| Compound | Symmetry | System | Functional | Average nearest-neighbour interatomic distance [Å] | Mean Sc-site bond distance (CN = 14) [Å] |
|---|---|---|---|---|---|
| Ag5AlSc2 | R-3m, no. 166 | at the lattice parameters of La2Ag5Al | PBE | 2.935 | 3.305 |